Calculated properties

When a Sb atom (in Br2Sb; bonded to 2 Br, and to O of the surface) of the adsorbed product of the step O-H* + SbBr3 → O-SbBr2* + HBr on (101) face of alpha-cristobalite SiO$_{2}$ carrying 4.9 hydroxyls per square nanometre as single silanols (coverage 0.61 × 10¹⁴ cm⁻²) is calculated with r2SCAN ΔSCF on r2SCAN+rVV10 geometries (remark: not checked against measurements; the product may have lower forms), the initial-state contribution to the Sb 3d5/2 core-level shift relative to Sb bonded to 3 Br in gas-phase SbBr$_{3}$ is -0.26 eV.